Computed values

C on O's site near the interface of amorphous Al2O3 on bixbyite In2O3(001), 2.5 Å into the bixbyite In2O3 from interface 1 by TASK (remark: one site in one model; a metastable level in HSE06; includes a wider rearrangement of the stack; the same calculation in HSE06 missed its lab check) -> transition level above valence band of bixbyite In2O3 (+4/+3) 2.63 eV, transition level above valence band of bixbyite In2O3 (+3/+2) 0.45 eV